Crystal & Space group & System & Theory & Remark & Result \\
\hline
Ca2FeSbO6 & P21/c & neutral Fe vacancy, 40-atom cell, from the pure elements & r2SCAN+rVV10 & not the ground state; doubtful: it includes the strain energy of another functional's geometry & formation energy 7.19 eV \\
Rb2TaSCl5 & I4mm & N substituting for S, 1 in 4 & GW (G0W0 from r2SCAN) & - & calculated gap between filled and empty levels 2.843 eV \\